Computed values

[TASK] CuAu-ordered CuInS2 (P-4m2): hole mass (harmonic mean over directions) = 0.410 m_e; vs experiment: CuInS2 (roquesite, I-42d): hole mass = 1.3 m_e (Hall effect)
[r2SCAN+D4] RbAgCdTe2 (I-4m2, #119): hole mass (harmonic mean over directions) = 0.946 m_e
[DFT-PBEsol] AgSb3O6 (P2/m) (remark: doubtful): hole mass (harmonic mean over directions) = 1.212 m_e
[DFT-PBEsol] Rb2AcYTeS3 (Pm): hole mass (harmonic mean over directions) = 0.500 m_e, shear modulus (Hill average) = 20.82 GPa, Young's modulus (Hill average) = 52.11 GPa, highest zone-centre vibration of the computed cell = 239.7 cm⁻¹, energy of mixing from Rb2AcYTe4 and Rb2AcYS4 in the P2/m structure = 14.97 meV/atom, Poisson's ratio (Hill average) = 0.252
[MS1] Li3F2Cl (P-3m1) (remark: doubtful): hole mass (harmonic mean over directions) = 0.862 m_e
[vdW-DF] MgGeN2 (I-42d): hole mass (harmonic mean over directions) = 0.507 m_e
[HISS] La2In3AgS8 (Imm2, #44): hole mass (harmonic mean over directions) = 1.207 m_e, energy of mixing from La5AgS8 and In5AgS8 in the F-43m structure = 70.39 meV/atom
[mBEEF] Ga2Al2BP5 (R3m): hole mass (harmonic mean over directions) = 0.303 m_e
[DFT-PBEsol] ordered Mg0.5Hg0.5Te0.25Se0.75 (Cm, #8) (remark: doubtful): hole mass (harmonic mean over directions) = 0.182 m_e
[MS-PBEl] ordered CdS0.6Se0.2Te0.2 (R3m, #160) (remark: doubtful: the gap is so narrow that the bands may be inverted): hole mass (harmonic mean over directions) = 0.234 m_e
[DFT-PBEsol] NaZrPO5 (C2/c, #15) (remark: doubtful): hole mass (harmonic mean over directions) = 0.846 m_e
[DFT-r2SCAN] YInF6 (Fm-3m, #225) (remark: doubtful): hole mass (harmonic mean over directions) = 3.995 m_e
[DFT-PBEsol] MgIn2GeO6 (R3, #146): hole mass (harmonic mean over directions) = 1.913 m_e, shear modulus (Hill average) = 79.92 GPa, Young's modulus (Hill average) = 204.6 GPa, elastic constant C11 = 303.5 GPa, elastic constant C12 = 134.7 GPa
[BEEF-vdW] Rb2P3N3 (Fmmm, #69) (remark: doubtful): hole mass (harmonic mean over directions) = 0.944 m_e
[DFT-r2SCAN] ordered CsLaZn0.5Cd0.5S3 (Amm2, #38) (remark: doubtful): hole mass (harmonic mean over directions) = 0.949 m_e
[DFT-PBEsol] BeMg3Te4 (I-42m, #121): hole mass (harmonic mean over directions) = 0.378 m_e, shear modulus (Hill average) = 15.62 GPa, Young's modulus (Hill average) = 41.61 GPa, elastic constant C11 = 55.12 GPa, elastic constant C12 = 34.40 GPa